Computed values

At the r²SCAN+rVV10 level, ScIn3S6 (space group C2/m) shows a magnetization M of 0.00 μB per atom.
According to r²SCAN+rVV10, AgAuF5 (space group C2) has an energy lowering from the most stable collinear to a spiral spin structure of 0.0 meV per magnetic atom, a turn angle per unit length of the magnetic spiral of 0 ° per nm and an angle away from parallel or antiparallel alignment for the spiral's nearest rotating spins of 0.00 deg.
At the r²SCAN+U level, Mg11Mn7Fe2GaRhTiGe7O40 (space group R3m) (remark: the magnetic order is undecided) shows a magnetization M of 0.21 μB per atom.
At the r2SCAN level, Zr2GeO6 (space group Pbcn) shows a formation enthalpy of -3.06 eV per atom.
According to r2SCAN, FeAl2Ge (space group Immm) has a volume per atom of 16.5 Å³ per atom.
At the r²SCAN+U+rVV10 level, YCoTiI7 (space group C2) shows a formation enthalpy of -0.88 eV per atom.
At the r2SCAN level, Rh2PdSi3 (space group P212121) shows a ρ of 8.34 g/cm^3, an energy above the convex hull of competing phases of 108 meV/atom, a cohesive energy of the solid of 5.48 eV per atom and a N(EF) of 0.32 per eV per atom.
At the r2SCAN level, Zr3Ti2Mn3 (space group R3m) shows a volume per atom of 18.0 Å³ per atom.
At the HSE06 level, SrAg2Se2 (space group I41/amd) shows a calculated energy band gap of 2.56 eV.
According to r2SCAN, NaIn3 (space group C2/m) has a magnetization M of 0.00 μB per atom.
According to HSE06, ZnGe2(NH3)2(CH3)2SeS3 (space group P1) has a calculated energy band gap of 3.67 eV.
According to r²SCAN+rVV10, FeS (space group Cmc21) has an elastic shear modulus of 37 GPa and a Young's modulus of 99 GPa.
At the r2SCAN level, Sc3AlN4 (space group P3m1) shows a formation enthalpy of -2.00 eV per atom.
At the r²SCAN+U level, NiFeHfO5 (space group P21/c) shows a volume per atom of 10.3 Å³ per atom.
At the r2SCAN level, Mn5PdPt4 (space group P4/m) shows a formation enthalpy of -0.72 eV per atom.
At the r2SCAN level, Ti2Mn2GaC3 (space group P63/mmc) shows a formation enthalpy of -0.58 eV per atom.
According to r2SCAN, TiTa3C (space group P21/m) has a formation enthalpy of -0.39 eV per atom.
According to r2SCAN, Ca2Fe2TaN5 (space group Pnma) has a calculated energy band gap of 0.70 eV.
According to r2SCAN, AgAsTeO6 (space group P-31c) has a volume per atom of 12.8 Å³ per atom.
At the r2SCAN level, the (221) surface of CaNi4P2 (space group P42/mnm) (no spin) shows a surface energy σ of 1.43 J m⁻².
At the r²SCANh level, CrTiO4 (space group Cmmm) shows a formation enthalpy of -2.68 eV per atom.
At the r2SCAN level, TiGa2Sn2 (space group Cmmm) (no spin) shows a volume per atom of 21.4 Å³ per atom.
At the r2SCAN level, the (001) facet of B19 WIr (space group Pmma) shows a work function φ of 5.11 eV.
At the r²SCAN+rVV10 level, PS3 (space group C2) shows an elastic shear modulus of 11 GPa and a Young's modulus of 26 GPa.
At the HSE06 level, SrAg2As2O7 (space group C2) shows a calculated energy band gap of 3.16 eV.
At the r²SCAN+U level, Cu2CoScO5 (space group Pc) shows a formation enthalpy of -1.75 eV per atom.
According to r2SCAN, Mn3Co (space group Immm) has a calculated energy band gap of 0.00 eV.
At the r²SCAN+rVV10 level, NaCdBi (space group P63mc) shows a volume per atom of 27.5 Å³ per atom.
At the the learned potential PET-MAD, at its own relaxed structure and not DFT's level, K2SnN2 (space group Ibam) shows a volume after relaxation with a machine learning potential of 20.26 Å³ per atom, a MLIP formation energy (MLIP-relaxed structures) of -0.021 eV per atom and a ΔE_MLIP vs. competing phases (all phases MLIP-relaxed) of 274 meV/atom.
According to r²SCAN+rVV10, ZnWS4 (space group I222) has a volume per atom of 25.0 Å³ per atom.
According to r2SCAN, V3Ni20P6 (space group Fm-3m) (remark: the magnetic order is undecided) has a magnetization M of 0.10 μB per atom.
At the an optimally tuned hybrid (PBE-based) level, Li2Ca2NdYF12 (space group P3) shows a SR exact-exchange weight from optimal tuning of 43.9 % and a Wannier spread Ω of the orbital used for tuning of 0.62 Å².